Computed values

r²SCAN gives HfAs2 [No. 129] an enthalpy of formation of -0.83 eV per atom. PET-OMat-S (machine-learned potential) gives KAgSe [No. 63] an enthalpy of formation of -0.69 eV per atom. BEEF-vdW predicts that HfAu4 [No. 87] has an enthalpy of formation of -0.35 eV per atom. MS2 gives Mo2Al3 [No. 43] (remark: doubtful: it includes the strain energy of another functional's geometry) an enthalpy of formation of -0.10 eV per atom. PET-OMAD-S (machine-learned potential) gives ordered VSi0.5Ge0.5 [No. 4] an enthalpy of formation of -0.43 eV per atom. SevenNet-l3i5+D3(BJ) (machine-learned potential) predicts that La3BiS3 [No. 12] has an enthalpy of formation of -1.87 eV per atom. LDA predicts that SrCaAsBr [No. 160] (remark: doubtful: it includes the strain energy of another functional's geometry) has an enthalpy of formation of -1.70 eV per atom. In experiments on CrSi2 (P6222), the formation enthalpy is -23.1 kcal/mol (298 K). HSE06 gives CrSi2 [P4/mmm] (remark: not the ground state) an enthalpy of formation of -0.01 eV per atom.